Q: What does r2SCAN, from the Fermi surface give for CdTaS2 [P63/mmc]?
A: The ⟨ωp⟩ (r2SCAN) is 3.99 eV.

Q: What does r2SCAN, from the Fermi surface give for As3Te2 [R-3m]?
A: The ⟨ωp⟩ (r2SCAN) is 5.27 eV.

Task: estimate the r2SCAN, from the Fermi surface result for Sn2SbAs2 [R-3m].
Answer: ⟨ωp⟩ (r2SCAN) 7.82 eV

Task: estimate the r2SCAN, from the Fermi surface result for SbPo2Te2 [R-3m].
Answer: ⟨ωp⟩ (r2SCAN) 7.23 eV

Q: What does r2SCAN, from the Fermi surface give for PbSn2As2 [R-3m]?
A: The ⟨ωp⟩ (r2SCAN) is 4.39 eV.

Task: estimate the r2SCAN, from the Fermi surface result for Sc3Ir [Cmcm].
Answer: ⟨ωp⟩ (r2SCAN) 2.57 eV

Task: estimate the r2SCAN, from the Fermi surface result for Cd2Sn2Sb3 [R-3m].
Answer: ⟨ωp⟩ (r2SCAN) 3.67 eV